| Formula | Case | Functional | Remark | Result |
|---|---|---|---|---|
| amorphous TiO2 with 4.1×10¹⁴ OH/cm² | reaction [C4H10O3P]H* + HfCl4 → [C4H10O3P]HfCl3* + HCl at a full inhibitor layer of butylphosphonic acid (bound by BuPO3H2 + OH* → PC4H10O3* + H2O; 3.4 per nm²), A = 1.46 nm² per cell | r2SCAN+rVV10 | an unconfirmed saddle; one patch of a glass that a learned potential made | TS bond length of the reacting H–Cl pair 1.43 Å; TS bond length of the reacting Hf–O pair 2.17 Å; TS bond length of the reacting O–H pair 1.40 Å; TS bond length of the reacting Hf–Cl pair 2.70 Å |
| amorphous SiO2 with 4.1×10¹⁴ OH/cm² | reaction O-H* + HfCl4 → O-HfCl3* + HCl at a full inhibitor layer of acetic acid (bound by AcOH + OH* → C2H3O2* + H2O; 3.4 per nm²), A = 1.45 nm² per cell | r2SCAN+rVV10 | one patch of a glass that a learned potential made; the slab has a lower form | TS bond length of the reacting H–Cl pair 1.38 Å; TS bond length of the reacting Hf–O pair 2.15 Å; TS bond length of the reacting O–H pair 1.53 Å; TS bond length of the reacting Hf–Cl pair 2.72 Å |
| Cu2O(100) with 5.6 bridging OH/nm² (model of native copper oxide) | reaction O-H* + HfCl4 → O-HfCl3* + HCl at a full inhibitor layer of aniline (bound by aniline + OH* → C6H6N* + H2O; 4.2 per nm²), A = 1.43 nm² per cell | r2SCAN+rVV10 | - | TS bond length of the reacting H–Cl pair 1.34 Å; TS bond length of the reacting Hf–O pair 2.01 Å; TS bond length of the reacting O–H pair 1.69 Å; TS bond length of the reacting Hf–Cl pair 2.66 Å |
| amorphous Al2O3 with 7.2×10¹⁴ OH/cm² | reaction O-H* + MoO2Cl2 → O-MoO2Cl* + HCl at a full inhibitor layer of CF3COOH (bound by CF3COOH + OH* → C2O2F3* + H2O; 3.6 per nm²), less one molecule per cell,, A = 1.11 nm² per cell | r2SCAN+rVV10 | one patch of a glass that a learned potential made; the slab has a lower form | TS bond length of the reacting H–Cl pair 1.56 Å; TS bond length of the reacting Mo–O pair 2.07 Å; TS bond length of the reacting O–H pair 1.19 Å; TS bond length of the reacting Mo–Cl pair 3.18 Å |
| amorphous Si3N4 with 4.3 NH2 and 4.3 NH per 100 Å² of surface | reaction [C2H4S2]H* + MoO2Cl2 → [C2H4S2]MoO2Cl* + HCl at a full inhibitor layer of 1,2-ethanedithiol (bound by ethanedithiol + NH2* → C2H5S2* + NH3; 3.4 per nm²), less one molecule per cell,, A = 1.16 nm² per cell | r2SCAN+rVV10 | one patch of a glass that a learned potential made; the reference layer relaxed to a lower form; the slab has a lower form | TS bond length of the reacting H–Cl pair 1.46 Å; TS bond length of the reacting Mo–S pair 2.43 Å; TS bond length of the reacting S–H pair 1.75 Å; TS bond length of the reacting Mo–Cl pair 2.93 Å |
| amorphous Ta2O5 with 4.7×10¹⁴ OH/cm² | reaction [C4H9O3P]H* + MoCl5 → [C4H9O3P]MoCl4* + HCl at a full inhibitor layer of butylphosphonic acid (bound by BuPO3H2 + OH* → PC4H10O3* + H2O; 4.7 per nm²), A = 1.27 nm² per cell | r2SCAN+rVV10 | an unconfirmed saddle; one patch of a glass that a learned potential made; the slab has a lower form | TS bond length of the reacting H–Cl pair 1.48 Å; TS bond length of the reacting Mo–O pair 2.04 Å; TS bond length of the reacting O–H pair 1.35 Å; TS bond length of the reacting Mo–Cl pair 2.57 Å |